We ran r²SCAN + SOC on GaCl2F in Pnna and found that its valence-band spin splitting is 0.00 meV, its linear-in-k valence-band spin-splitting parameter is 0.00 eV Å, its conduction-electron spin splitting is 0.00 meV and its linear spin-splitting coefficient of the conduction band is 0.00 eV Å.

We ran r²SCAN + SOC on CsAgHfCl6 in P-31c and found that its valence-band spin splitting is 0.00 meV, its linear-in-k valence-band spin-splitting parameter is 0.00 eV Å, its conduction-electron spin splitting is 0.00 meV and its linear spin-splitting coefficient of the conduction band is 0.00 eV Å.

We ran r²SCAN + SOC on Ca2Sn3O8 in P63mc and found that its valence-band spin splitting is 3 meV and its conduction-electron spin splitting is 0.00 meV.

When NaMg2(SO3)2(OH)·H2O in P-1 is calculated with r²SCAN + SOC, the valence-band spin splitting is 0.00 meV, the linear-in-k valence-band spin-splitting parameter is 0.00 eV Å, the conduction-electron spin splitting is 0.00 meV and the linear spin-splitting coefficient of the conduction band is 0.00 eV Å.

We ran r²SCAN + SOC on TaS3 in P21/m and found that its valence-band spin splitting is 0.00 meV, its linear-in-k valence-band spin-splitting parameter is 0.00 eV Å, its conduction-electron spin splitting is 0.00 meV and its linear spin-splitting coefficient of the conduction band is 0.00 eV Å.

When KMgVO4 in R-3 is calculated with r²SCAN + SOC, the valence-band spin splitting is 0.00 meV, the linear-in-k valence-band spin-splitting parameter is 0.00 eV Å, the conduction-electron spin splitting is 0.00 meV and the linear spin-splitting coefficient of the conduction band is 0.00 eV Å.

We ran r²SCAN + SOC on C11H15N5OS2 in P-1 and found that its valence-band spin splitting is 0.00 meV, its linear-in-k valence-band spin-splitting parameter is 0.00 eV Å, its conduction-electron spin splitting is 0.00 meV and its linear spin-splitting coefficient of the conduction band is 0.00 eV Å.

We ran r²SCAN + SOC on Sr2CaSnTe4 in P2/m and found that its valence-band spin splitting is 0.00 meV, its linear-in-k valence-band spin-splitting parameter is 0.00 eV Å, its conduction-electron spin splitting is 0.00 meV and its linear spin-splitting coefficient of the conduction band is 0.00 eV Å.

We ran r²SCAN + SOC on Zn2In2S5 in R3m and found that its valence-band spin splitting is 0.00 meV, its conduction-electron spin splitting is 0.00 meV and its linear spin-splitting coefficient of the conduction band is 0.07 eV Å.

We ran r²SCAN + SOC on TlRhF6 in C2/m and found that its valence-band spin splitting is 0.00 meV, its linear-in-k valence-band spin-splitting parameter is 0.00 eV Å, its conduction-electron spin splitting is 0.00 meV and its linear spin-splitting coefficient of the conduction band is 0.00 eV Å.

When Pa3UN7 in Cmcm is calculated with r²SCAN + SOC, the valence-band spin splitting is 0.00 meV, the linear-in-k valence-band spin-splitting parameter is 0.00 eV Å, the conduction-electron spin splitting is 0.00 meV and the linear spin-splitting coefficient of the conduction band is 0.00 eV Å.

When Na3(SeO4)F in P-43m is calculated with r²SCAN + SOC, the valence-band spin splitting is 0.00 meV and the conduction-electron spin splitting is 0.00 meV.

When Ca3Y3AgS8 in R-3m is calculated with r²SCAN + SOC, the valence-band spin splitting is 0.00 meV, the linear-in-k valence-band spin-splitting parameter is 0.00 eV Å, the conduction-electron spin splitting is 0.00 meV and the linear spin-splitting coefficient of the conduction band is 0.00 eV Å.

When ordered In0.5Al0.5F3 in R-3 is calculated with r²SCAN + SOC, the valence-band spin splitting is 0.00 meV, the linear-in-k valence-band spin-splitting parameter is 0.00 eV Å, the conduction-electron spin splitting is 0.00 meV and the linear spin-splitting coefficient of the conduction band is 0.00 eV Å.

When Pb3Mg3(TeO6)(PO4)2 in P321 is calculated with r²SCAN + SOC, the valence-band spin splitting is 24 meV, the conduction-electron spin splitting is 2 meV and the linear spin-splitting coefficient of the conduction band is 0.12 eV Å.

We ran r²SCAN + SOC on NbCl5 in P21/c and found that its valence-band spin splitting is 0.00 meV, its linear-in-k valence-band spin-splitting parameter is 0.00 eV Å, its conduction-electron spin splitting is 0.00 meV and its linear spin-splitting coefficient of the conduction band is 0.00 eV Å.

We ran r²SCAN + SOC on HfP2O6F2 in P-3m1 and found that its valence-band spin splitting is 0.00 meV, its linear-in-k valence-band spin-splitting parameter is 0.00 eV Å, its conduction-electron spin splitting is 0.00 meV and its linear spin-splitting coefficient of the conduction band is 0.00 eV Å.

We ran r²SCAN + SOC on C26H22N6 in P-1 and found that its valence-band spin splitting is 0.00 meV, its linear-in-k valence-band spin-splitting parameter is 0.00 eV Å, its conduction-electron spin splitting is 0.00 meV and its linear spin-splitting coefficient of the conduction band is 0.00 eV Å.

We ran r²SCAN + SOC on RbGa3(SeO3)2F6 in P63mc and found that its valence-band spin splitting is 0.00 meV, its conduction-electron spin splitting is 11 meV and its linear spin-splitting coefficient of the conduction band is 0.14 eV Å.

We ran r²SCAN + SOC on Ba2H3F in Pmc21 and found that its valence-band spin splitting is 25 meV, its linear-in-k valence-band spin-splitting parameter is 0.10 eV Å and its conduction-electron spin splitting is 0.00 meV.

We ran r²SCAN + SOC on KAg2AsBr6 in R3 and found that its valence-band spin splitting is 4 meV, its linear-in-k valence-band spin-splitting parameter is 0.09 eV Å, its conduction-electron spin splitting is 4 meV and its linear spin-splitting coefficient of the conduction band is 0.15 eV Å.

We ran r²SCAN + SOC on CsPaAs2 in R-3m and found that its valence-band spin splitting is 0.00 meV, its linear-in-k valence-band spin-splitting parameter is 0.00 eV Å, its conduction-electron spin splitting is 0.00 meV and its linear spin-splitting coefficient of the conduction band is 0.00 eV Å.

When Rb2TeI4 in I4/mmm is calculated with r²SCAN + SOC, the valence-band spin splitting is 0.00 meV, the linear-in-k valence-band spin-splitting parameter is 0.00 eV Å, the conduction-electron spin splitting is 0.00 meV and the linear spin-splitting coefficient of the conduction band is 0.00 eV Å.

We ran r²SCAN + SOC on Ag3PO4 in C2/c and found that its valence-band spin splitting is 0.00 meV, its linear-in-k valence-band spin-splitting parameter is 0.00 eV Å, its conduction-electron spin splitting is 0.00 meV and its linear spin-splitting coefficient of the conduction band is 0.00 eV Å.

When CsB9H14 in P-1 is calculated with r²SCAN + SOC, the valence-band spin splitting is 0.00 meV, the linear-in-k valence-band spin-splitting parameter is 0.00 eV Å, the conduction-electron spin splitting is 0.00 meV and the linear spin-splitting coefficient of the conduction band is 0.00 eV Å.

We ran r²SCAN + SOC on BaZnSe2 in Pnma and found that its valence-band spin splitting is 0.00 meV, its linear-in-k valence-band spin-splitting parameter is 0.00 eV Å, its conduction-electron spin splitting is 0.00 meV and its linear spin-splitting coefficient of the conduction band is 0.00 eV Å.

We ran r²SCAN + SOC on W3Se4S2 in P-6m2 and found that its valence-band spin splitting is 460 meV and its conduction-electron spin splitting is 19 meV.

We ran r²SCAN + SOC on Ba7Hf(BO3)6 in R-3 and found that its valence-band spin splitting is 0.00 meV, its linear-in-k valence-band spin-splitting parameter is 0.00 eV Å, its conduction-electron spin splitting is 0.00 meV and its linear spin-splitting coefficient of the conduction band is 0.00 eV Å.

When Pb3GeBr6Cl2 in C2/m is calculated with r²SCAN + SOC, the valence-band spin splitting is 0.00 meV, the linear-in-k valence-band spin-splitting parameter is 0.00 eV Å, the conduction-electron spin splitting is 0.00 meV and the linear spin-splitting coefficient of the conduction band is 0.00 eV Å.

We ran r²SCAN + SOC on SbOF3 in P42/mnm and found that its valence-band spin splitting is 0.00 meV, its linear-in-k valence-band spin-splitting parameter is 0.00 eV Å, its conduction-electron spin splitting is 0.00 meV and its linear spin-splitting coefficient of the conduction band is 0.00 eV Å.

We ran r²SCAN + SOC on Na3CoH6 in Pnma and found that its valence-band spin splitting is 0.00 meV, its linear-in-k valence-band spin-splitting parameter is 0.00 eV Å, its conduction-electron spin splitting is 0.00 meV and its linear spin-splitting coefficient of the conduction band is 0.00 eV Å.

We ran r²SCAN + SOC on H5BNCl in Cmc21 and found that its valence-band spin splitting is 0.00 meV and its conduction-electron spin splitting is 0.00 meV.